Calculations on an N atom (in C12H33N4Zr; bonded to 2 C and Zr; one of 3 alike) of reacted Zr(NEtMe)4 (turned into C12H33N4Zr (with H from the slab, on O)) on am-Al$_2$O$_3$ with a surface OH concentration of 7.2 per nm² (adsorbate coverage of 0.45 per nm²) with HSE06 ΔSCF on r²SCAN+rVV10 geometries (remark: not checked against measurements; one small patch, and a learned potential made the glass; the surface is metastable, as it has a lower form; other products may be lower) yield a core-level N 1s binding-energy shift (relative to N bonded to 2 C and Zr in gaseous Zr(NEtMe)4) of 0.23 eV. With r²SCAN+rVV10//rev-vdW-DF2, we obtain for the reaction Ir(hfac)(CO)2* → Ir(CF3C(O)CC(CF3)O)(CO)2* + H* on Ir(211) precovered with 7.7 NH per nm² (1.82 nm² cell, hfac: hexafluoroacetylacetonate) (remark: the same calculation in rev-vdW-DF2 missed its lab check on clean surfaces' barriers; the barrier may be far too high, as the path may not begin at the reactant's lowest pose; it binds differently on the clean surface) an energy of the transition state less that on the clean surface, both relative to the gas of 2.62 eV. With DD-PBE0 on HSE06 geometries, we obtain for O-site F paired with O-site F in monoclinic zirconia (charge +1, spin 1/2, on the O site with 3 Zr at a mean 2.09 Å and the O site with 3 Zr at a mean 2.09 Å, about C1 symmetry, nucleus: Zr with 5 O at 2.11 to 2.20 Å and 2 F at 2.21 Å, with the most spin) (remark: hardly checked against measurements for such a metal; much of the isotropic part may be the PAW potential's error; the isotropic part is numerically unsure by about 3 MHz; the orbital term is left out, and may be large; the isotropic part lacks core polarization) an isotropic ⁹¹Zr hyperfine coupling a of 94.5 MHz. With r2SCAN meta-GGA, we obtain for Sb impurity at the bcc-Mo Σ11(332)[1-10] STGB (most energetically favourable site, 1 impurity atom per 0.93 nm²) a shortest Sb-Mo distance from the solute of 2.76 Å, a Bader charge of the Sb solute of -0.43 e and a Voronoi volume of the Sb solute of 18.6 Å³. With r2SCAN meta-GGA, we obtain for an O atom (bonded to 1 In, 1 Ga and 1 Zn; 3.58 Å from the defect) at an O vacancy holding one H (charge -1; as H on metal; the missing O was bonded to 1 In, 1 Ga and 2 Zn; nearest metals Zn at 1.6 Å, Zn at 1.8 Å, Ga at 2.2 Å, In at 2.3 Å and Zn at 2.6 Å) in amorphous 1:3:6 indium-gallium-zinc oxide (remark: such values missed their lab check; a learned potential made the glass; it may ionize in a larger cell; metals trap two of the electrons, and in HSE06 such forms are almost never as stable as charge +1) a quadrupole coupling C_Q of ¹⁷O of 2.82 MHz and a field-gradient asymmetry η of 0.47. With rev-vdW-DF2, we obtain for C2H2 adsorbed on Al-terminated θ-CuAl2(001) precovered with 5.5 N per nm² (1.46 nm² cell) (remark: this method missed its lab check on clean surfaces; the surface itself rearranges; the layer rearranges into a higher form than its reference, and a lower one may exist; an adsorbed state may be short-lived) an adsorption energy (negative if bound) of -2.20 eV and a change in adsorption energy from the clean surface (positive if weaker) of 0.03 eV. With binary-encounter-Bethe (BEB) theory on Hartree-Fock orbitals with an ωB97M-V threshold, we obtain for gaseous SiMe2Et (name: ethyldimethylsilicon) (remark: this method missed its lab check) a peak total electron-impact ionization cross section of 15.1 Å². Calculations on Zn2SnO4 (P4122) with Ce on 25% of the Sn sites (3.1×10²¹ cm⁻³) (periodic array of neutral dopants, at the undoped r2SCAN lattice, no spin-orbit coupling) with TASK on r²SCAN geometries (remark: not checked against measurements) yield a band velocity relative to the undoped band's (corrected for the array's band folding, conduction band, at the level that one electron per dopant would reach) of 1.09, a spectral weight kept by the unfolded band (conduction band, at the level that one electron per dopant would reach) of 83 %, a share of the band on Ce (conduction band, at the level that one electron per dopant would reach) of 1.4 % and a share of the band on the replaced atom before doping (conduction band, at the level that one electron per dopant would reach) of 6.4 %. Calculations on Hf-site Sn paired with a N interstitial defect in m-hafnium oxide (charge +2, spin 1/2, about C1 symmetry, nucleus: O with 1 N at 1.34 Å and 2 Hf at 2.19 to 2.26 Å, 1.34 Å from the atom with the most spin) with HSE06 hybrid DFT yield a net p spin on the atom (in its PAW sphere) of 0.113 electrons. Calculations on the elementary step RuF5* + Zn* ⟶ RuF4* + ZnF* on Zn-precovered Ru(0001) at 15.7 Zn per nm² (1.02 nm² cell) with harmonic transition-state theory on rev-vdW-DF2 (remark: this method missed its lab check on clean surfaces' barriers; an adsorbed state may be short-lived; it may split as it lands; the barrier may be too low, as DFT didn't follow the whole path; no saddle, as the path falls straight to the products; may be too fast, as any rise to the separated fragments isn't counted) yield a log10 of the forward rate constant in s⁻¹ (200 °C, per site at unit coverages) of 11.5, a log10 of the forward rate constant in s⁻¹ (300 °C, per site at unit coverages) of 11.6 and a log10 of the forward rate constant in s⁻¹ (400 °C, per site at unit coverages) of 11.7. Calculations on an O atom (bonded to 1 In and 2 Ga; 1.63 Å from the defect) at interstitial H (charge -1; as a hydroxyl; nearest metals Ga at 2.3 Å, Ga at 2.6 Å, In at 2.6 Å, Ga at 2.6 Å and In at 2.7 Å) in amorphous indium-gallium oxide (1:1 In:Ga) with r2SCAN meta-GGA (remark: not checked against measurements; a learned potential made the glass; metals trap two of the electrons, and in HSE06 such forms are almost never as stable as charge +1; includes a lasting rearrangement of the glass; without the cell's charged background, about 0.2 eV higher per unit of positive charge; with the core hole its sign may differ) yield an initial-state O 1s binding-energy shift (relative to its element's mean in the defect-free film) of 0.57 eV and an initial-state O 1s binding-energy shift (relative to the same atom without the defect) of 0.48 eV. Calculations on an In atom (neighbours O at 2.02, 2.07, 2.10, 2.29 and 2.37 Å; nearest metal Zn at 2.78 Å; 2.72 Å from the defect) at an O vacancy with one H 3.6 Å away (charge 0; as H on metal; the missing O was bonded to 3 In; the metals nearest to the vacant site are In at 2.0 Å, In at 2.0 Å, In at 2.7 Å, In at 3.4 Å and In at 3.5 Å) in amorphous In-Zn oxide (In:Zn = 2:1) with r2SCAN meta-GGA (remark: not checked against measurements; a learned potential made the glass; it may ionize in a larger cell; this method's Ga and In couplings were 30 to 70% too small in two measured radicals; the isotropic part lacks core polarization; this form is never the stable one in HSE06) yield an isotropic ¹¹⁵In hyperfine coupling of -48.8 MHz, a principal ¹¹⁵In hyperfine value (smallest in size) of -35.9 MHz, a principal ¹¹⁵In hyperfine value (middle in size) of -55.0 MHz and a principal ¹¹⁵In hyperfine value (largest in size) of -55.6 MHz.